With DFT (LDA), we obtain for Cu1 Mo1 Pt1 Ta1 (Pmmm) (remark: doubtful: it includes the strain energy of another functional's geometry) a formation energy of -0.19 eV per atom. Calculations on Cl1 Li1 Na2 O1 (P4/mmm) with MS0 yield a formation energy of -1.74 eV per atom. Calculations on Al1 Au1 Cs1 F6 (C2) with r2SCAN+rVV10 yield a formation energy of -2.67 eV per atom. With rVV10, we obtain for YFI2 (P63/mmc) a formation energy of -2.62 eV per atom. With DFT-PBEsol, we obtain for Ba2 Bi1 Nb1 O6 (R-3) a formation energy of -2.55 eV per atom. Calculations on PbSi7 (Cmm2) with PET-OMAD-S (machine-learned potential) yield a formation energy of 0.24 eV per atom. With DFT-PBEsol, we obtain for Ba1 O6 Pt1 S1 (P312) a formation energy of -1.42 eV per atom. Calculations on Mn1 Pt1 Rh1 Ta1 (I-4m2) with optB88-vdW (remark: doubtful: it includes the strain energy of another functional's geometry) yield a formation energy of -0.49 eV per atom. With AM05, we obtain for V3Zn6AlGa2 (C2/m) (remark: doubtful: it includes the strain energy of another functional's geometry) a formation energy of -0.17 eV per atom. With DFT-r2SCAN, we obtain for Al6 Ga2 Gd1 La1 (Amm2) a formation energy of -0.42 eV per atom. With DFT-HSE06, we obtain for Ge2BiInTe5 (Cm) a formation energy of -0.15 eV per atom. Calculations on Au3 In1 O6 Tl2 (C2/m) with DFT (LDA) (remark: doubtful: it includes the strain energy of another functional's geometry) yield a formation energy of -0.84 eV per atom. With DFT-HSE06, we obtain for Cu1 Mo1 Rh2 (I4/mmm) a formation energy of -0.17 eV per atom. Calculations on Y4Ir3Pd (P4/mmm) with DFT-HSE06 yield a formation energy of -0.97 eV per atom. With MACE-MPA-0 (machine-learned potential), we obtain for B4 Y1 Zr1 (P6/mmm) (1 + 1 superlattice) a formation energy of -0.81 eV per atom. With MS0, we obtain for Cd1 Cu2 S2 Se2 Ti1 (Fmm2) (remark: doubtful: it includes the strain energy of another functional's geometry) a formation energy of -0.63 eV per atom. With DFT-PBEsol, we obtain for Ge4 O9 Pb1 (C2) a formation energy of -1.64 eV per atom. With DFT-r2SCAN, we obtain for Al2 Sn1 Te1 (I-42d) a formation energy of -0.16 eV per atom. With DFT (LDA), we obtain for B2 Hg1 N8 Si8 (P-3m1) a formation energy of 0.99 eV per atom. With DFT-r2SCAN, we obtain for CaCu2SiSe4 (I-42m) a formation energy of -0.80 eV per atom. With DFT-PBEsol, we obtain for CaMgLaGa (F-43m) a formation energy of -0.32 eV per atom. With DFT (LDA), we obtain for Ga4 S1 Se3 Te2 (Cm) a formation energy of -0.52 eV per atom. With DFT (LDA), we obtain for MgIn2GeN4 (I-4) (remark: doubtful: it includes the strain energy of another functional's geometry) a formation energy of -0.49 eV per atom. Calculations on MoIr2Cu (I4/mmm) with DFT-r2SCAN yield a formation energy of -0.15 eV per atom. With PET-MAD-S 1.6 (machine-learned potential), we obtain for BaCaSnF8 (Cm) a formation energy of -3.56 eV per atom. Calculations on Cs2 H6 K1 N3 (Cm) with DFT-HSE06 yield a formation energy of -0.33 eV per atom. Calculations on Re3 S5 Te3 Ti1 (P3m1) with HSE06+D3(BJ) yield a formation energy of -0.42 eV per atom. With AM05, we obtain for InGa3Sb2As2 (Amm2) a formation energy of -0.18 eV per atom. Calculations on Ba1 Br4 I4 Sr3 (Pm) with r2SCAN+D3(BJ) (remark: doubtful: it includes the strain energy of another functional's geometry) yield a formation energy of -2.48 eV per atom. Calculations on Al1 Na1 Se2 (R-3m) with DFT-r2SCAN yield a formation energy of -1.18 eV per atom. With DFT (LDA), we obtain for Al4 Ba1 (I4/mmm) a formation energy of -0.27 eV per atom. Measurements on it find a formation enthalpy of -28 kcal/mol (298 K). With r2SCAN+rVV10, we obtain for NaLaLiInCl6 (R3) a formation energy of -2.10 eV per atom.